Computed values

Crystal & System & Functional & Remark & Result \\
\hline
Sc-substituted wurtzite AlN (50% cation-site substitution) & (0001) film under -2% biaxial strain, one quasirandom Al$_{24}$Sc$_{24}$N$_{48}$ supercell, lowest of the unconstrained polarization-reversal paths found, 48 f.u. reversed & r²SCAN+rVV10 & - & volume per cation at the transition state 23.96 Å^3; ratio of lattice constants c/a at the transition state 1.516; theoretical electronic band gap (at the transition state) 2.88 eV \\
Pb-doped Pbcn HfO$_2$ (9.38 cat.% Pb) with compensating O vacancies on 4.69% of O sites & cell and ions relaxed to zero stress, single Hf$_{29}$Pb$_3$O$_{61}$ SQS cell & r²SCAN+rVV10 & - & volume per cation 36.29 Å^3 \\
wurtzite AlN with Mg on 8.33% of the cation sites and Si on 8.33% of the cation sites & (0001) film at -1% biaxial strain, one quasi-random Al40Mg4Si4N48 cell & r²SCAN+rVV10 & - & volume per cation 20.56 Å^3; c/a ratio 1.628; mean dimensionless internal parameter, u 0.3789; mean biaxial stress (tension positive) -4.9 GPa \\
wurtzite GaN with Ca on 16.7% of the cation sites and Hf on 16.7% of the cation sites & (0001) film at 0% biaxial strain, one quasi-random Ga32Ca8Hf8N48 cell & r²SCAN+rVV10 & - & volume per cation 25.65 Å^3; c/a ratio 1.579; mean dimensionless internal parameter, u 0.3856; mean biaxial stress (tension positive) 0.0 GPa \\
B-substituted wurtzite AlN (4.17% cation-site substitution) & (0001) film under 0% biaxial strain, one quasirandom Al$_{46}$B$_2$N$_{48}$ supercell, lowest of the unconstrained polarization-reversal paths found, 48 f.u. reversed & r²SCAN+rVV10 & - & volume per cation at the transition state 20.63 Å^3; ratio of lattice constants c/a at the transition state 1.627; theoretical electronic band gap (at the transition state) 4.50 eV \\
wz-AlN:Zn,Zr with 8.33% Zn and 8.33% Zr as percentages of all cation sites & (0001) thin film under +3% biaxial strain, one quasirandom Al$_{40}$Zn$_4$Zr$_4$N$_{48}$ supercell & r²SCAN+rVV10 & - & volume per cation 22.51 Å^3; c/a ratio 1.501; mean dimensionless internal parameter, u 0.3960; mean biaxial stress (tension positive) 11.1 GPa \\
oxygen-deficient ferroelectric o-phase ZrO$_2$ (Pca2_1), uncompensated, O-site vacancy fraction 1.56% & (111) thin film biaxially strained by 0%, Zr$_{32}$O$_{63}$ simulation cell & r²SCAN+rVV10 & - & volume per cation 33.83 Å^3; average anion off-centring along the polar direction, relative to the fluorite sites 0.298 Å; mean biaxial stress (tension positive) 0.0 GPa \\
La-substituted wurtzite Al$_{0.75}$Sc$_{0.25}$N (16.7% cation-site substitution) & (0001) thin film under +2% biaxial strain, one quasirandom Al$_{28}$Sc$_{12}$La$_8$N$_{48}$ supercell & r²SCAN+rVV10 & - & volume per cation 25.96 Å^3; c/a ratio 1.484; mean dimensionless internal parameter, u 0.4029; mean biaxial stress (tension positive) 4.2 GPa \\
zincblende Zn$_{0.67}$Mg$_{0.33}$O with 8.33% Y and 4.17% charge-compensating vacancies on the cation sublattice & cell and ions relaxed to zero stress, single Zn$_{26}$Mg$_{16}$Y$_4$O$_{48}$ SQS cell & r²SCAN+rVV10 & - & volume per cation 23.91 Å^3 \\
o-HfO$_2$ (Pca2₁, polar) & (111) film, ε$_{xx}$ = ε$_{yy}$ = +2% & r²SCAN+rVV10 & - & volume per cation 33.88 Å^3; average anion off-centring along the polar direction, relative to the fluorite sites 0.267 Å; mean biaxial stress (tension positive) 7.1 GPa \\
antipolar o-ZrO$_2$ (Pbca) containing 6.25% Al and 3.12% Ge on a cation basis plus compensating V_O on 1.56% of the O sublattice & cell and ions relaxed to zero stress, single Zr$_{29}$Al$_2$GeO$_{63}$ SQS cell & r²SCAN+rVV10 & - & volume per cation 33.04 Å^3 \\
Gd-substituted wurtzite AlN (33.3% cation-site substitution) & film orientation (0001), biaxial strain -3%, one Al$_{32}$Gd$_{16}$N$_{48}$ SQS, switching path: uniform, via layered hexagonal & r²SCAN+rVV10 & 4f levels left out & volume per cation at the transition state 26.63 Å^3; ratio of lattice constants c/a at the transition state 1.793; theoretical electronic band gap (at the transition state) 1.55 eV \\